Crystal  System  Theory  Remark  Segregation energy from its most stable form, off the lattice sites beside an empty Cu site, in bulk CuAl2 (negative if bound) (most stable site) [eV]
Cl occupying Cu sites at the (211) twin boundary of θ-CuAl2  one segregated atom for every 0.74 nm² of boundary  r2SCAN  not checked against measurements; may depend strongly on the coverage; the solute relaxes over 1 Å off that site  -0.63